Calculated properties

Task: estimate the SevenNet-l3i5 (machine-learned potential) result for CaRu3B2 (P6/mmm).
Answer: bulk modulus B 220 GPa

Task: estimate the PBEsol result for AgNi2Fe (R-3m).
Answer: bulk modulus B 177 GPa